Simulation summary

With BLYP, we obtain for a (11-20)-oriented surface of AlB2-type TaB2 [P6/mmm, #191] (9.3 Å thick) (remark: doubtful: it includes the strain energy of another functional's geometry) a surface energy σ of 1.45 J/m^2.
With PET-OMat-S (machine-learned potential), we obtain for AlZnCuPd [F-43m, #216] a lowest optical phonon frequency at Γ (imaginary shown as negative) of 122.4 cm⁻¹.
With PBEsol, we obtain for Ti substituting for Cr in CrPd9Ag2 [P4/mmm] (1 in 4) (remark: not the ground state) a DOS within ~0.4 eV of EF of 1.067 states/eV per atom, a DOS spin polarization near EF of 18.12 % and a maximum spin magnetic moment on a single atom of 2.799 Bohr magnetons.
Calculations on a substitutional Te impurity at the I site (Te_I) in a sheet of RhClI2 (1-in-16 replacement) with HSE12s (remark: doubtful) yield an IP of 6.69 eV.
With PBEsol, we obtain for a substitutional Re impurity at the Lu site (Re_Lu) in fergusonite TaLuO4 [C2/c, #15] (12.5% Re-doped) a total magnetization of the cell of 2 Bohr magnetons.
Calculations on a (110)-oriented surface of MnTa3 [P4/mmm, #123] (4.4 Å thick) with BEEF-vdW yield a DOS within ~0.2 eV of EF of 1.131 states/eV per atom.
With HSE06, we obtain for the (100) surface of YRh2GaSi [P4/nmm] (4.1 Å film) a DOS within ~0.2 eV of EF of 0.310 states/eV per atom.
Calculations on the (10-11) surface of AlB2-type YB2 [P6/mmm] (6.8 Å film) with r2SCAN yield a DOS within ~0.2 eV of EF of 0.388 states/eV per atom.
Calculations on a (110)-oriented surface of AlCuAgTi [P4mm, #99] (8.0 Å thick) with PBEsol yield a surface energy σ of 1.66 J/m^2.
Calculations on a (100)-oriented surface of Al2Ti2Hf [P4/mbm, #127] (14.7 Å thick) with HSE06 yield a DOS within ~0.2 eV of EF of 0.671 states/eV per atom.
With PBEsol, we obtain for a substitutional Mo impurity at the Al site (Mo_Al) in NbAlSr2O6 [Fm-3m, #225] (1-in-4 replacement) a total magnetization of the cell of 3 Bohr magnetons and a maximum spin magnetic moment on a single atom of 1.280 Bohr magnetons.
Calculations on a neutral P vacancy defect (Vac_P) (site 1 of 2) in ZrP [R3m, #160] (cell size N_atoms = 28) with PBEsol yield a DOS within ~0.4 eV of EF of 0.389 states/eV per atom.